Compound & Space group & System & Functional & Remark & Result \\
\hline
OsCs2O2F4 & C2/m & (010) face, slab thickness = 12.6 Å & DFT-PBEsol & - & surface formation energy 0.27 J/m² \\
AlNi2Mo & P4/mmm & - & DFT-r2SCAN & - & formation energy per atom -0.32 eV per atom \\
BeCs4AsP & R3m & - & DFT-HSE06 & - & Voigt–Reuss–Hill shear modulus 6.31 GPa; E_Hill 16.44 GPa; E_mix (ref. Cs4BeP2 and Cs4BeAs2, both R-3m) 0.323 meV atom⁻¹; Poisson's ratio νH in the Hill approximation 0.303; longitudinal wave velocity of the polycrystalline aggregate 2.481 km/s; polycrystalline transverse sound velocity 1.319 km/s \\
Cu3Au-type Pt3Ti & - & lutetium replacing titanium, 1 of 8 replaced & optB88-vdW & doubtful & DOS within ~0.4 eV of EF 0.568 states/eV per atom \\
NbRuO4 & P-42_1m & selenium replacing oxygen (next to 1 Nb and 2 Ru), 1 of 16 replaced & MS1 & - & DOS within ~0.4 eV of EF 0.309 states/eV per atom \\
Pb2ScBa3O9 & P-3m1 & neutral lead-site vacancy, 30-atom supercell, elemental reference states & DFT (LDA) & doubtful: it includes the strain energy of another functional's geometry & defect formation enthalpy ΔHf 8.93 eV \\
Ga2Mn2Sc2C & C2/m & (100) face, slab thickness = 13.0 Å & DFT-r2SCAN & doubtful & computed band gap 0.00 eV \\
SnSc7O12 & P1 & pair arrangement: intermediate & DFT (LDA) & doubtful: it includes the strain energy of another functional's geometry & E(pair) − E(isolated defects) -0.947 eV \\